Calculated properties

We ran PET-OMat-S (machine-learned potential) on As2 Ga2 In1 N1 (Cm) and found that its enthalpy of formation is -0.14 eV/atom.

When Al4 As2 Bi1 N1 (I-4) is calculated with HSE06, the enthalpy of formation is -0.44 eV/atom.

When Al3 As1 Ga1 N3 (Cm) is calculated with PET-MAD-S 1.6 (machine-learned potential), the enthalpy of formation is -0.82 eV/atom.

We ran r2SCAN on In3 Sc2 Y1 (P4/mmm) and found that its enthalpy of formation is -0.55 eV/atom.

When KH2I (Pmmn) is calculated with r2SCAN (remark: doubtful: it includes the strain energy of another functional's geometry), the enthalpy of formation is -0.88 eV/atom.

When Sr2Cd2SiGe (P4mm) is calculated with LDA, the enthalpy of formation is -0.45 eV/atom.

We ran PBEsol on Al1 Ir1 Mg1 Zr1 (F-43m) and found that its enthalpy of formation is -0.64 eV/atom.

We ran MACE-MPA-0 (machine-learned potential) on LaLu3Ag4O4 (I4mm) and found that its enthalpy of formation is -2.15 eV/atom.